a free-standing (111) film of 6 cation layers cut from polar orthorhombic (Pca21) HfO2, polar axis c, 1×2 cell, with 2 × (OH⁻ added on the positive face and H⁺ added on the negative face), doped with 2 Y for Hf and 1 O vacancy per 90 Å² cell, dopants in the middle layers; r²SCAN+rVV10 (remark: not checked against measurements); layer-resolved mean bond-vector change on doping, cation layer 1 from the positive polar surface: 0.18 Å; layer-resolved mean bond-vector change on doping, cation layer 2 from the positive polar surface: 0.18 Å; layer-resolved mean bond-vector change on doping, cation layer 3 from the positive polar surface: 0.25 Å; layer-resolved mean bond-vector change on doping, cation layer 4 from the positive polar surface: 0.08 Å; layer-resolved mean bond-vector change on doping, cation layer 5 from the positive polar surface: 0.02 Å; layer-resolved mean bond-vector change on doping, cation layer 6 from the positive polar surface: 0.01 Å
a-In-Ga-Zn-O (In:Ga:Zn = 10:1:1) containing an Cl_i defect, mean over sites; HSE06 + transition-state theory with r²SCAN prefactors (remark: a learned potential made the glass; not checked against measurements; a lower hop is often missed; one hop doesn't show how mobile it is); log₁₀ of the minimum-barrier Cl site-to-site hop rate (per s), charge -1, at 100 °C: -12.1; log₁₀ of the minimum-barrier Cl site-to-site hop rate (per s), charge -1, at 250 °C: -4.8; log₁₀ of the minimum-barrier Cl site-to-site hop rate (per s), charge -1, at 400 °C: -0.7
iridium monosilicide [Pnma], freestanding 1.26-nm-thick (001)-oriented thin film, 16 atomic layers, both faces Si-terminated and cut 0.89 Å above the next Ir layer, 300 K, current along [100]; PBEsol on rescaled r²SCAN geometries (remark: not checked against measurements); ballistic conductance per unit width G/W: 3.00 G₀/nm; ballistic Landauer conductance per cross-sectional area G/A: 0.186 ×10¹⁵ S/m²; specific ballistic conductance (G/A) divided by its bulk value: 0.929; conductivity relative to bulk at the same constant relaxation time: 0.662
normal Al-O bond in the near-interface region of SiO$_2$ on the polar faces of Al$_{0.25}$Ga$_{0.75}$N, 0.1 Å into the amorphous SiO2 from interface 1, the metal face, (0001), of Al0.25Ga0.75N against SiO2, total charge 0, reaction: Al-O + H2 → Al-H + H-O; r²SCAN+rVV10 (remark: one path at one site in one model; not checked against measurements); energy of the transition state relative to the final state: 0.05 eV
O vacancy near the interface of monoclinic HfO$_2$(001) on amorphous SiO$_2$, 2.0 Å into the amorphous SiO2 from interface 1; HISS (remark: one site in one model; a nearby site is lower; a lower state of another sort isn't counted; the same calculation in HSE06 missed its lab check); E$_t$ − E$_V$ (+2/0, m-HfO$_2$): 4.91 eV
amorphous In-Zn-O with In:Zn = 1:5, O atom (bonded to 4 Zn; 3.32 Å from the defect) at an O vacancy holding one H (charge +1; as H on metal; the missing O was bonded to 4 Zn; nearest metals Zn at 1.9 Å, Zn at 1.9 Å, Zn at 2.1 Å, Zn at 2.6 Å and Zn at 3.2 Å); r²SCAN (remark: not checked against measurements; a learned potential made the glass; without the cell's charged background, about 0.2 eV higher per unit of positive charge; with the core hole its sign may differ); initial-state contribution to the O 1s binding energy shift from the average over O atoms in the defect-free film: 0.04 eV; change in the atom's initial-state O 1s binding energy on introducing the defect: 0.04 eV
dissociation step *Ru(CH$_3$)(CO)$_2$ → *Ru(CH$_3$)(CO) + *CO on the (0001) facet of Ru; harmonic transition-state theory on optB88-vdW//rev-vdW-DF2 (remark: the same calculation in rev-vdW-DF2 missed its lab check on barriers; a ligand is bound by another atom than usual); log10(k$_1$/s⁻¹), forward step, T = 200 °C: 10.6; log10(k$_1$/s⁻¹), forward step, T = 300 °C: 11.0; log10(k$_1$/s⁻¹), forward step, T = 400 °C: 11.4
aqueous conversion of [NbO(C3H2O4)(C3H3O4)(H2O)2] (distorted pentagonal bipyramidal, singlet, ligand bound by 4 carboxyl O, protonated at carboxyl O) to [NbO(C3H2O4)(C3H3O4)(H2O)] (octahedral, singlet, ligand bound by 4 carboxyl O, protonated at carboxyl O), balanced by liquid water; ligand, in any protonation state: malonate; r²SCAN-D4/SMD//B3LYP-D4 with no outer waters (remark: not checked against measurements); Gibbs energy change under standard-state conditions at 25 °C: 7.2 kJ/mol
wurtzite ZnO [P63mc], Ag on Zn's site next to Li on Zn's site, charge 0, spin 1, about Cs symmetry, nucleus: Zn with 4 O at 1.95 to 2.01 Å, 3.26 Å from the atom with the most spin; PBEsol on HSE06 geometries (remark: the isotropic part lacks core polarization); ⁶⁷Zn Fermi contact parameter a: -3.84 MHz; ⁶⁷Zn anisotropic hyperfine constant b (A∥ = a + 2b): 0.75 MHz
corundum (aluminium oxide), W$_{\mathrm{i}}$, net spin 0 μB at charge 0 and 1 μB at charge -1; HISS (remark: a lower electronic state was found; one charge is never the lowest (negative U); such values missed their lab check); vertical optical ionization energy, electron to the conduction band, initial charge state -1: 4.50 eV; vertical emission energy for radiative capture of a hole by the defect in charge state -1: 4.95 eV
bare RuO2(110), etch step CF4(g) → CF3 (on 1 Ru) + F (on 1 Ru), where the CF3 is held only through its F, with no bond from its C to the surface (CF4 breaking its C-F bond), 1.18 nm² cell; RPBE//r²SCAN+rVV10 (remark: not checked against measurements; its electronic state is in doubt; r2SCAN+rVV10's magnetism here may be an artefact); energy barrier from the adsorbed state: 1.61 eV; E$_{TS}$ relative to the separated reactants: 1.91 eV; overall activation energy, taken as the largest climb from any state to a later one: 1.91 eV
hydroxylated (010) surface of β-Ga$_2$O$_3$ with OH densities of 5.8 nm⁻² (terminal) and 5.8 nm⁻² (bridging), Cl atom (in Cl5Si2; bonded to Si; accepting an H bond from O) of the adsorbed product of the step O-H* + Si2Cl6 → O-Si(SiCl3)Cl2* + HCl (SiCl3 = trichlorosilyl), coverage 0.73 per nm²; r²SCAN+rVV10 (remark: the product may have lower forms); internuclear distance of the chlorine-silicon bond: 2.32 Å; H···A contact length of the accepted hydrogen bond (D = O): 2.60 Å; vertical distance above the highest heavy atom of the adsorbate-free surface: 1.4 Å
β-trisilicon tetranitride, C$_{\mathrm{N}}$-Si$_{\mathrm{N}}$ associate, charge +1, spin 1/2, on the N site with 3 Si at a mean 1.73 Å and the N site with 3 Si at a mean 1.73 Å, about C1 symmetry, nucleus: Si with 3 N at 1.70 to 1.72 Å and 1 Si at 2.21 Å, 2.21 Å from the atom with the most spin; HSE06 (remark: this charge is never the stable one; the isotropic part lacks core polarization); Fermi-contact hyperfine coupling a for silicon-29: -29.1 MHz; silicon-29 dipolar hyperfine coupling constant (A∥ − A$_{iso}$)/2: -5.35 MHz
bare Rh(100) following bromine adsorption, 7.0 × 10¹⁴ cm⁻² Br added, removal of one surface atom as RhBr3(g), 1.15 nm² cell; rev-vdW-DF2//r²SCAN+rVV10 (remark: not checked against measurements; an upper bound; its electronic state is in doubt; r2SCAN+rVV10's magnetism here may be an artefact); minimum removal energy over the sites sampled, any ligands coming from the surface: 6.53 eV
HfO2 [Pca21], Zr on Hf's site next to a vacancy of O, charge +1, spin 1/2, on the O site with 3 Hf at a mean 2.10 Å, about C1 symmetry, nucleus: Hf with 6 O at 2.01 to 2.22 Å, 3.92 Å from the atom with the most spin; PBEsol on HSE06 geometries (remark: the electron may be partly the host's own); site spin magnetisation (Voronoi-cell integration): 0.136 electrons
Zr$_2$Al$_2$O$_7$ in the amorphous state, reaction Al-O + H2 → Al-H + H-O of one molecule with one Al-O bond, at one 2.08 Å bond picked as typical, with the attacked Al bonded to 5 O, and the leaving O to 2 Al and 2 Zr at angles of 91°, 94° and 109° to the bond, in the product; r²SCAN+rVV10 (remark: a learned potential made the glass; other bonds change too); Al–O distance (attacked atom to leaving atom): 3.19 Å; Al–H distance (attacked atom to the molecule's attacking atom): 1.79 Å; distance between the molecule's attacking and transferred hydrogen atoms: 3.12 Å; leaving O–transferred H separation: 0.97 Å